Simulation summary

PET-OMat-S (machine-learned potential) run on ScBi2SeS3Cl [#8] (remark: doubtful: it relaxed to a cell whose proportions differ from the given one's by over 8%) finished: Θ_D (elastic) = 204.8 K
PET-OMat-S (machine-learned potential) run on Ti3NbCo4Cu2 [#38] finished: Θ_D (elastic) = 372.9 K